HSE06-D3(BJ)//r2SCAN+rVV10 gives the reaction O-H* + Si(OMe)4 → O-Si(OMe)3* + MeOH (first ligand exchange) on α-cristobalite SiO2(101) with 4.9 single silanols per nm² (1.63 nm² cell) a lowest unoccupied level of the slab (after the step, with any gaseous product gone, relative to vacuum) of -0.91 eV.